DFT results

[PET-MAD-S 1.6 (machine-learned potential)] MgScAuPt (P4mm) (remark: without LO-TO splitting): highest zone-center phonon frequency = 284 cm⁻¹
[GGA-PBEsol] In4AsP3 (Pm-3m), +2% uniaxial strain along [110] (remark: without LO-TO splitting): highest zone-center phonon frequency = 246 cm⁻¹
[r²SCAN] ordered TaSi0.5Ge1.5 (C2): volume = 16 Å³ per atom
[r²SCAN] CaMg3H4P4 (P2) (remark: doubtful: it relaxed to a cell whose proportions differ from the given one's by over 8%): lowest optical phonon at the zone centre (negative if imaginary) = 96.36 cm⁻¹